Calculated properties

Crystal, Space group, Case, Method, Remark, Result
"Br-doped SnO₂ (P42/mnm, 1.04% of O sites substituted, 5.7×10²⁰ cm⁻³)", -, "periodic array of neutral dopants, at the undoped r2SCAN lattice, site symmetry mm2", DFT-r2SCAN, "the same calculation in HSE06 missed its lab check; another form is close in energy, and other methods may prefer it", change from spin-orbit coupling in the optical effective mass (undoped host with as many electrons in rigid bands) 0.0 %
lone F ad-atom on Au(111), -, -, transition-state theory on RPBE with r²SCAN+rVV10's prefactor, "the same calculation in r2SCAN+rVV10 missed its lab check on barriers; only a scale, as the barrier is under 3 kT", rate per path of hopping in the easiest direction (100 °C) 2.7e+11 s⁻¹; rate per path of hopping in the easiest direction (250 °C) 5.6e+11 s⁻¹; rate per path of hopping in the easiest direction (400 °C) 8.4e+11 s⁻¹
"amorphous InGaZnO₄ slab, bare before O was replaced by 2 F at 3.4 per nm²", -, "recoil ejection of ZnF from the surface, kick along the outward normal to the group ZnF as a whole with ligands that it shared with its neighbours, which has 2 Zn-O, 2 Zn-F and 1 F-Ga bonds to the surface and whose Zn lies 1.20 Å below the highest atom, 1.16 nm² cell at 0 K", r²SCAN molecular dynamics, "not checked against measurements; may be off, as the trajectory didn't conserve energy well; a learned potential made the glass", outward kinetic energy left to the ZnF2 once it has escaped (estimated after a recoil of 7.585 eV) 0.29 eV
ordered Ga₀.₅Al₀.₅Sb, P4̄m2, "Mo_Ga defect, ordered alloy", r²SCAN+rVV10, this charge state isn't settled, Bader charge of the Mo atom (defect charge 0) 0.57 e; Bader charge of the Mo atom (defect charge -1) 0.40 e
pristine Ru(0001), -, "ordered monolayer of the thiol C6HF5S (R-SH → RS* + ½ H2, R = pentafluorophenyl), coverage 2.65 molecules nm⁻², 1 per surface cell", rev-vdW-DF2, "this kind of calculation missed its lab check; a ring has leant over, and binds through its carbons", "monolayer thickness (from the uncoated surface's top atom to the molecules', not counting H) 4.9 Å"
SiH4 adsorbed on Si-terminated PtSi(011) (axes b < a < c) precovered with 5.7 F per nm², -, 1.58 nm² cell, rev-vdW-DF2, this method missed its lab check on clean surfaces; the surface itself rearranges; the layer rearranges into a lower form than its reference; it may split as it lands, adsorption energy (negative if bound) -0.25 eV; change in adsorption energy from the clean surface (positive if weaker) -0.03 eV
h-BN, P63/mmc, "Be on B's site next to N on B's site, at the measured lattice, charge 0, spin 1/2, about Cs symmetry, nucleus: B with 3 N at 1.43 to 1.46 Å, 2.48 Å from the atom with the most spin", r²SCAN on HSE06 geometries, in a test radical the isotropic part was over 25% off the all-electron value, isotropic ¹¹B hyperfine coupling a -2.85 MHz; axial ¹¹B hyperfine coupling b (A∥ = a + 2b) -1.70 MHz
LiF, Fm3̄m, "cleavage fracture on (100) planes, separated between two adjacent mixed Li–F layers, originally 1.99 Å apart", r²SCAN+rVV10 on r²SCAN geometries, "not checked against measurements; may be a few % off, from the grid", "peak traction (in rigid separation, estimated at r2SCAN's peak opening) 9.86 GPa"
α-quartz SiO₂(101̄0) with 7.6 vicinal silanols per 100 Å², -, "etch step (*O)2SiF2 + HF(g) + NH3(g) → (*O)SiF3 + *OH + NH3(g) (HF breaking the Si-O back bond, with NH3 as the proton's relay; once the site has reacted with 1 HF), periodic slab with a lateral area of 1.31 nm²", HSE06-D3(BJ)//r²SCAN+rVV10 with a ωB97M-V cluster correction, not checked against measurements; a proton is already shared or passed in the adsorbed state, co-adsorption energy of both molecules before reaction (negative if bound) -1.57 eV
monoclinic HfO₂, P2₁/c, "Sn_Hf–C_O center, O site with Hf coordination number 3 and average bond distance 2.08 Å, supercell moment 1 μB for charge +3, 0 μB for charge +2", DFT-r2SCAN, it has rearranged away from the named sites; one charge is never the lowest (negative U); the host also self-traps holes; such energies were too low in their lab check, vertical emission energy if radiative (hole capture at charge +2) 0.37 eV; vertical photoionization energy (hole release from charge +3) 2.78 eV
"Si(100)-(2×1), with one OH and one H on each dimer, and every OH on the same side of the row", -, "F atom (in F2Si; bonded to Si; one of 2 alike) of reacted SiF2 (turned into F2HOSi (with OH from the slab, on Si)), coverage 0.85 per nm²", PBEsol ΔSCF on r²SCAN+rVV10 geometries, "not checked against measurements; the surface is metastable, as it has a lower form; other products may be lower", core-level F 1s binding-energy shift (relative to F bonded to Si in gaseous SiF2) -2.55 eV
water attack on cluster-modeled SiO₂ (Si(OH)₂F-OSi(OH)₃) with Si-O bond rupture in aqueous solution, -, "no additional explicit waters, 1 M etchant, associative pathway", ωB97M-V/C-PCM//B3LYP-D4, this method missed its lab check, "Gibbs energy of the reactant complex relative to the separated reactants (25 °C) 3.1 kJ/mol; Gibbs energy of the first transition state relative to the separated reactants (Si-O forms, 25 °C) 40.0 kJ/mol; Gibbs energy of the intermediate relative to the separated reactants (adduct, 25 °C) 36.7 kJ/mol; Gibbs energy of the second transition state relative to the separated reactants (Si-O breaks and H transfer, 25 °C) 131.4 kJ/mol; Gibbs energy of the product complex relative to the separated reactants (25 °C) 27.5 kJ/mol"
clean a-Al₂O₃ slab, -, "surface Al atom (bonded to 5 O; 2.4 Å below the adsorbate-free surface's top heavy atom; one of 2 alike) beside intact adsorbed pyridine, θ = 0.90 nm⁻²", r²SCAN ΔSCF on r²SCAN+rVV10 geometries, "one small patch, and a learned potential made the glass; a bond of the surface opens", core-level Al 2p3/2 binding-energy shift (relative to the substrate's own line) 0.13 eV; initial-state part of the Al 2p3/2 shift (relative to the substrate's own line) 0.04 eV; final-state (screening) part of the Al 2p3/2 shift (relative to the substrate's own line) 0.09 eV
tetragonal TiSrO₃, -, "Ir_Ti defect, total magnetic moment 2 μB for q = +1 and 1 μB for q = 0", HISS, depends on the cell's size; may include a distortion of the host itself; such values missed their lab check, emission width at 0 K (electron capture at charge +1) 0.57 eV; emission width at 0 K (hole capture at charge 0) 0.56 eV
otherwise H-passivated diamond(001)-2×1, -, "reaction PH2* → PH* + H* (decomposition of an adsorbed fragment; the group's H moves to a surface C atom that is bonded to its site) at the two atoms of one dimer (C-PH2 and bare C), 1.01 nm² slab cell", r²SCAN+rVV10, -, zero-point correction to the activation barrier -0.09 eV; zero-point correction to the reaction energy 0.07 eV
Ni(tmeda)Cl₂ + O → Ni(CH₃N(CH₂)CH₂CH₂N(CH₃)CH₃)Cl₂ + OH (gas-phase abstraction), -, tmeda: tetramethylethylenediamine, PBE0-D3(BJ)//ωB97X-D3(BJ), the same calculation in ωB97M-V missed its lab check on transition metals' reaction enthalpies; spin-contaminated, reaction enthalpy at 298 K -91.3 kJ/mol
a-InGaO (In:Ga = 1:1), -, "In atom (bonded to 5 O; 2.51 Å from the defect) at interstitial H (charge +1; as a hydroxyl; nearest metals In at 2.5 Å, Ga at 2.5 Å, Ga at 2.7 Å, Ga at 3.1 Å and Ga at 3.1 Å)", DFT-r2SCAN, "such values missed their lab check, which had only other elements; a learned potential made the glass; includes a lasting rearrangement of the glass", quadrupole coupling C_Q of ¹¹⁵In 91 MHz; field-gradient asymmetry η 0.32
bare (0001) face of hexagonal-phase La₂O₃, -, "etch step SF4(g) → F (on 3 La) + SF3 (on 2 La and 1 O), with the surface's La-O formed (SF4 breaking its S-F bond), periodic slab with a lateral area of 1.20 nm²", HSE06-D3(BJ)//r²SCAN+rVV10, not checked against measurements; the adsorbed state is a chemically bound adduct; the path starts from an adduct, adsorption energy before reaction (negative if bound) -1.44 eV
ordered Hf₀.₅Zr₀.₅O₂, Pc, "Sr_Hf–Al_Hf center, polar orthorhombic phase, alternating Hf/Zr (001) layers, charge state -3", DFT-r2SCAN, -, "Bader charge of O (one atom 2.9 Å from the defect's centre, the higher in value of 2 sorts there) -1.33 e; Bader charge of O (one atom 3.4 Å from the defect's centre) -1.31 e; Bader charge of O (one atom 3.6 Å from the defect's centre, the lower in value of 2 sorts there) -1.44 e; Bader charge of O (one atom 3.6 Å from the defect's centre, the higher in value of 2 sorts there) -1.29 e; Bader charge of O (one atom 3.8 Å from the defect's centre) -1.32 e; Bader charge of O (one atom 4.0 Å from the defect's centre) -1.33 e"
Mo(110) slab with a p(2×1) array of O adatoms in threefold-coordinated hollows (½ monolayer), -, "N atom (in C6H14N; bonded to 2 C, and to 2 Mo of the surface) of the adsorbed product of the step SiH3(NiPr2) → SiH3* + NiPr2*, θ = 0.89 nm⁻²", RPBE ΔSCF on r²SCAN+rVV10 geometries, not checked against measurements; the product may have lower forms, "core-level N 1s binding-energy shift (relative to N bonded to 2 C and Si in gaseous SiH3(NiPr2), after adding the adsorbate-free surface's work function) -0.87 eV"
reaction Al(dmap)(CH3)* → Al(dmap)* + CH3* on Al/Cu-terminated η2-CuAl(001) (axes b < c < a), -, dmap: 1-dimethylamino-2-propoxide, RPBE//rev-vdW-DF2, "the barrier may be too low, as DFT didn't follow the whole path", activation barrier from the adsorbed reactant 0.81 eV
rocksalt TaC, Fm3̄m, Ni_Ta defect, DFT-r2SCAN, not checked against measurements, relaxation volume -0.2 Å³; slope of the formation energy with tensile biaxial strain in the (001) plane 5 meV/%; slope of the formation energy with tensile strain under uniaxial stress along [100] 2 meV/%
antipolar Pbca ZrO₂ (100) slab in vacuum (6 cation layers), -, "both surfaces with 1 × (2 F in place of one O) per 27 Å² cell each, indexed to a 10.1 Å × 5.3 Å × 5.1 Å cell", LDA on r²SCAN+rVV10 geometries, not checked against measurements; the bare film is only metastable, "energy change from the bare film (per O replaced by 2 F, taking up HF and giving off H2O, negative if favorable) -2.552 eV"
gaseous SiCpH2, -, name: (cyclopentadienyl)dihydridosilicon, binary-encounter-Bethe (BEB) theory on Hartree-Fock orbitals with an ωB97M-V threshold, this method missed its lab check, peak total electron-impact ionization cross section 15.0 Å²